| formula | symmetry | functional | greatest mass of either carrier in any direction [mₑ] |
|---|---|---|---|
| Li5SbSe | P4/mmm | r2SCAN | 8.37 |
| RbTlBi2S4 | R-3m | r2SCAN | 16.92 |